With GGA-PBE, we obtain for rock-salt InN ((001) plane strained biaxially by +1.5%) a density of 8.062 g/cm³, a mean distance to the nearest neighbour of 2.324 Å, a shortest distance from N to its first shell of neighbours of 2.324 Å, a longest distance from N to its first shell of neighbours of 2.389 Å and a strain normal to the (001) plane of -1.291 %. Experiment gives unstrained InN (wurtzite, P63mc) a density of 6810 kg/m³ (300 K).